Task: estimate the r2SCAN+rVV10 result for the etch step (*N)(*O)2Si(NH2) + HCl(g) → (*O)2SiCl(NH2) + *NH (HCl breaking the Si-N back bond) on a-Si₂N₂O with coverages of 1.7 nm⁻² for NH₂, 3.4 nm⁻² for OH and 3.4 nm⁻² for NH (Si site with initial bond lengths Si-O 1.63, 1.64 Å and Si-N 1.71, 1.72 Å, breaking the 1.72 Å bond, 1.18 nm² cell) (remark: not checked against measurements; a proton is already shared or passed in the adsorbed state; one patch of a glass that a learned potential made; one site of one small amorphous model; the surface is metastable, as it has a lower form).
Answer: energy change on adsorption of the intact reactant (negative if bound) -0.85 eV

Task: estimate the binary-encounter-Bethe (BEB) theory on G0W0 levels//ωB97X-D3(BJ) result for gaseous ZrF4(PMe3) (name: tetrafluoro(trimethylphosphine)zirconium) (remark: not checked against measurements).
Answer: total electron-impact ionization cross section at 12 eV 0.253 Å², total electron-impact ionization cross section at 15 eV 1.18 Å², total electron-impact ionization cross section at 20 eV 5.49 Å², total electron-impact ionization cross section at 30 eV 12.3 Å², total electron-impact ionization cross section at 50 eV 18.5 Å² and total electron-impact ionization cross section at 70 eV 20.5 Å²

Q: What does rev-vdW-DF2 give for an ordered monolayer of the silanetriol C4H12O3Si (O-H* + R-Si(OH)3 → O-Si(OH)2R* + H2O, R = butyl) on 4H-SiC(0001), with one OH on each top Si atom (4.88 molecules per nm², 2 per cell) (remark: this kind of calculation missed its lab check; on the hexagonally stacked one of this polytype's two terraces; such changes were mostly too negative; the silanes aren't cross-linked; the uncoated slab has two close forms, which differ in work function)?
A: The coating-induced vacuum level shift without band bending is -0.29 eV.

Task: estimate the r2SCAN+rVV10 result for wurtzite GaN with Mg on 8.33% of the cation sites and Sn on 8.33% of the cation sites (stress-free, one quasi-random Ga40Mg4Sn4N48 cell, uniform polarization reversal through the layered hexagonal structure) (remark: this method missed its lab check; real films switch at far lower fields).
Answer: homogeneous-switching coercive field from the path's steepest slope, forward 35.7 MV/cm and E_c (intrinsic, max. path slope, backward) 34.4 MV/cm

Task: estimate the r2SCAN+rVV10 result for the band of the antisymmetric Hf-O stretch of O bonded to three Hf and Mo (mixed with the Hf-F stretch of F bonded to Hf and Mo; one mode per cell) at the reacting site after the step MoF6 → MoF5* + F* on bare m-HfO₂(1̄11) (in-plane cell area of 1.3 nm²) (remark: not checked against measurements; other bonds also changed, which the equation doesn't show; the product may have lower forms; less sure, as it couples to atoms that were held).
Answer: absolute IR intensity A per cell (E-field perpendicular to the surface) 3.6 km/mol

Q: What does PBE0-D3(BJ)/SMD//B3LYP-D4 give for the aqueous Ti(OH)₃-OTi(OH)₃ + HF₂⁻ reaction (Ti–O cleavage, TiO₂ cluster model) (1 M etchant, 6 more waters treated explicitly, bond from the metal to the incoming group forms first) (remark: this method missed its lab check; includes the metal's uptake of water; the metal may hold too few waters; forms with a further bridge, which can be much lower, were left out)?
A: The Gibbs free energy of the reactant complex relative to the separated reactants at 25 °C is 7.6 kJ/mol, the ΔG of TS1 for Ti-F bond formation at 25 °C with respect to the separate reactants is 3.3 kJ/mol, the ΔG of the first intermediate (bond unbroken, new non-aqua ligand on the metal) vs. separated reactants at 25 °C is -19.0 kJ/mol, the relative free energy of TS2 at 25 °C (Ti-F bond formation, separated reactants taken as zero) is -13.5 kJ/mol, the G_rel of intermediate 2 after coordination of a new non-water ligand to the metal and before bond cleavage (25 °C, reference: separated reactants) is -40.4 kJ/mol and the ΔG‡ for Ti-O bond cleavage via TS3 measured from the separated reactants at 25 °C is -2.1 kJ/mol.

Task: estimate the PBE0-D3(BJ) on r2SCAN+rVV10 geometries result for one Xe atom in amorphous SiBCN with 8% H (modelled as Si28B24N54C8H10) (at one cell's bottleneck, in a ring of 8 Si, 3 B and 11 N atoms, centred 1.71 Å from the nearest atom of the undisturbed glass, closest contact Xe to H 2.51 Å) (remark: not checked against measurements; the glass is a bond-switching model; counted from a lower form of the glass).
Answer: migration energy E_m (deepest site to the peak of the lowest-barrier path across the glass) 3.31 eV

Task: estimate the DFT-r2SCAN result for the complex formed by Be at an interstitial site and B on the Ga site (Beᵢ–B_{Ga}) in wurtzite gallium nitride (charge 0, C1 but nearly Cs symmetry, local vibrational mode: the 12th highest of 13, in a phonon gap).
Answer: squared amplitude of the normalised mass-weighted eigenvector on one N atom at a distance of 1.43 Å from the defect B 0.35, KE(defect Be)/KE(mode) 0.17, squared amplitude of the normalised mass-weighted eigenvector on one N atom at a distance of 1.65 Å from the defect Be 0.10 and KE(defect B)/KE(mode) 0.06

Q: What does DFT-r2SCAN give for an O atom (bonded to 1 In and 2 Ga; to 2 In and 1 Ga without the defect; 3.18 Å from the defect) at an O vacancy with one H 4.3 Å away (charge +1; as H on metal; the missing O was bonded to 1 In and 2 Ga; the metals nearest to the vacant site are Ga at 1.9 Å, In at 2.0 Å, Ga at 2.3 Å, In at 2.9 Å and Ga at 3.5 Å) in amorphous In-Ga oxide (In:Ga = 1:2) (remark: not checked against measurements; a learned potential made the glass; without the cell's charged background, about 0.2 eV higher per unit of positive charge; with the core hole its sign may differ)?
A: The O 1s binding energy shift in the initial-state approximation, relative to the O mean in the pristine film is 0.81 eV and the initial-state contribution to the O 1s binding energy shift, referenced to the same atom with no defect present is 0.95 eV.

Q: What does r2SCAN molecular dynamics give for the Al recoil in aluminium fluoride (AlF₃) (α-AlF₃, 6 F neighbours, 176-atom supercell at 0 K, PKA direction [1 -0.81 -0.19 0.09], 38° from the closest bond direction, impact parameter 1.0 Å with the F atom 3.4 Å ahead) (remark: not checked against measurements; from the kinematics of one head-on collision with a free atom)?
A: The threshold Xe ion energy for any lasting displacement damage is 72.5 eV and the minimum incident electron energy to transfer the threshold displacement energy (any surviving defect) is 370 keV.

Task: estimate the HSE06-D3(BJ) on r2SCAN+rVV10 geometries result for an antiparallel bilayer of MgBr2 on SnSe2 in AbC BaC stacking (sites lettered from the bottom, anions in capitals, strained to a common lattice) (remark: not checked against measurements).
Answer: change in electrostatic potential from the bottom vacuum to the top vacuum 94.8 mV

Q: What does DFT-r2SCAN give for a Zn atom (neighbours O at 1.93, 1.96, 2.02 and 2.07 Å; nearest metal In at 2.86 Å; 4.72 Å from the defect) at an O vacancy with one H 2.4 Å away (charge 0; as H on metal; the missing O was bonded to 2 In and 2 Zn; the metals nearest to the vacant site are In at 1.8 Å, In at 2.0 Å, In at 2.5 Å, Zn at 2.5 Å and Zn at 2.8 Å) in amorphous multicomponent oxide with In, Ga and Zn cations in a mole ratio of 5:1:6 (remark: a learned potential made the glass; it may ionize in a larger cell; this form is never the stable one in HSE06)?
A: The spin-up minus spin-down s-electron count in the atomic PAW sphere is 0.003 electrons, the p-orbital spin population in the atom's PAW sphere is 0.002 electrons and the net spin of d character in the atom's projector augmented-wave sphere is 0.002 electrons.

Q: What does rev-vdW-DF2 give for outward diffusion of H at the stepped Rh(211) surface (1.4 H atoms/nm², from its most stable site up to 2.15 Å deep to that on the surface) (remark: this method missed its lab check)?
A: The overall activation barrier E_a (not ZPE-corrected) is 0.08 eV, the ΔE_ZPE (transition state minus initial state) is 0.05 eV and the attempt frequency at 300 °C is 7.5e+12 s⁻¹.

Q: What does r2SCAN+rVV10 give for a gain peak (mostly the scissor of BH2 bonded to Ge) in the infrared difference spectrum (after less before, reacting groups only, field normal to the surface, 20 cm-1 line width) of the step BH3(g) → BH2* + H* (at two bonded surface atoms (bare Ge and bare Ge)) on Ge(110) surface with all other sites capped by H (in-plane cell area of 1.4 nm²) (remark: the product may have lower forms)?
A: The wave number (harmonic) is 1117 cm⁻¹.

Q: What does ωB97M-V/SMD//B3LYP-D4 give for the first intermediate in the aqueous cleavage of the Si-B bond of SiF3-BH3⁻ (a cluster model of boron-doped silicon) by HF (3 further explicit waters, etchant at 1 mol/L, associative path; at this point: adduct)?
A: The Si-B WBO (bond to leaving group) is 0.96, the partial charge on the central Si from IAO population analysis is 1.73 e and the IAO atomic charge on the departing B atom is -0.84 e.

Q: What does DD-PBE0 on HSE06 geometries give for Cr on the Zr site (Cr_{Zr}) in baddeleyite (zirconium dioxide) (charge +1, spin 1/2, about C1 symmetry, nucleus: Zr with 7 O at 2.03 to 2.30 Å, 3.13 Å from the atom with the most spin) (remark: hardly checked against measurements for such a metal; the isotropic part lacks core polarization)?
A: The b(⁹¹Zr) (axial hf coupling, A∥ = a + 2b) is -2.04 MHz.

Task: estimate the DFT-r2SCAN result for an O atom (bonded to 1 In, 1 Ga and 1 Zn; to 1 In, 1 Ga and 2 Zn without the defect; 3.17 Å from the defect) at an O vacancy holding two H (charge +2; as one H on metal and a hydroxyl; the missing O was bonded to 2 In and 2 Zn; nearest metals Zn at 1.9 Å, In at 2.2 Å, In at 2.5 Å, Zn at 2.6 Å and Ga at 3.3 Å) in amorphous multicomponent oxide with In, Ga and Zn cations in a mole ratio of 1:1:2 (remark: such values missed their lab check; a learned potential made the glass).
Answer: ¹⁷O C_Q 5.84 MHz and η_Q 0.25

Q: What does DFT-r2SCAN give for Na_i in amorphous GeS₂ (Fermi level at the middle of the band gap) (remark: not checked against measurements; a learned potential made the glass; the cell was lower at charge 0, which isn't counted; the guest binds to a flaw of the glass in some cells)?
A: The energetically favoured charge state is 1 e.

Q: What does HISS give for S on O's site next to interstitial H in β-Ga2O3 (space group C2/m) (on the O site with 3 Ga neighbours at a mean 1.91 Å, net spin 0 μB at charge +3 and 1 μB at charge +2) (remark: a lower electronic state was found; one charge is never the lowest (negative U); the pair isn't bound at some charges; one vibration describes it poorly; such values missed their lab check)?
A: The S (q = +3, from the q = +2 geometry) is 51, the accepting-mode phonon energy ħΩ for charge state +3, along the +3/+2 configuration coordinate is 70 meV and the accepting-mode phonon energy ħΩ for charge state +2, along the +3/+2 configuration coordinate is 37 meV.

Task: estimate the PBEsol on HSE06 geometries result for the complex formed by O at an interstitial site and a substitutional Se atom (Oᵢ–Se_{Si}) in diamond cubic silicon (charge +1, spin 1/2, about Cs symmetry, nucleus: Si with 4 Si at 2.35 to 2.37 Å, 5.82 Å from the atom with the most spin, mean of 2 alike) (remark: probably depends on the cell's size; the isotropic part lacks core polarization).
Answer: A_iso(²⁹Si) -18.7 MHz and b(²⁹Si) (A∥ = a + 2b) -0.46 MHz

Q: What does r2SCAN+rVV10 on rescaled PBEsol geometries give for a large 1-ML-high island on the (111)-oriented surface of copper (Cu) (space group Fm3̄m, #225) (unreconstructed surface, 2D Wulff shape, T = 0 K, steps included: close-packed A-type (square microfacet), close-packed B-type (triangular microfacet), open along [112̄]) (remark: this method missed its lab check)?
A: The fraction of the island perimeter made up of open steps along [112̄] is 5 %.

Task: estimate the r2SCAN+rVV10 result for the band of the C-C stretch of CH3 bonded to C (2 modes per cell) at the reacting site after the step ZnEt* → Zn* + Et* (earlier: ZnEt2 dissociates at its bond to Et) on clean Ru(0001) surface (in-plane cell area of 1.0 nm²) (remark: such values missed their lab check in r2SCAN+rVV10; the product may have lower forms).
Answer: intensity-weighted band centre (harmonic) 973 cm⁻¹

Task: estimate the ωB97M-V/SMD//B3LYP-D4 with 12 explicit outer waters result for aqueous [V(C6H4O2)(H2O)4]⁺ (octahedral, triplet, ligand bound by 2 phenolic O; ligand, in any protonation state: catecholate).
Answer: total IAO charge of the explicit outer hydration shell 0.41 e

Q: What does r2SCAN ΔSCF on HSE06 geometries give for a Si atom (bonded to 2 O at 1.61 to 1.62 Å and 2 Si at 2.31 to 2.35 Å; bonded to the added O; 0.9 Å into the Si from the interface) at interstitial O (charge 0; 0.3 Å into the Si from the interface) in a stack of SiO₂ layer on the (110) surface of silicon (remark: atoms' shifts narrowly missed their lab check; one small model of the interface; the frozen core made Si's shifts 12% too large in test molecules)?
A: The Si 2p core-level shift (CLS) referenced to the same atom in the defect-free cell is 0.60 eV.